crystal  symmetry  method  result
EuMgCdAs2  P3m1  DFT (r2SCAN)  dNN(Mg–As) 2.69 Å; dNN(Cd–As) 2.70 Å; dNN(Eu–As) 3.12 Å
SrPt3O6  Cmmm  DFT (r2SCAN)  dNN(Pt–O) 2.00 Å; dNN(Sr–O) 2.41 Å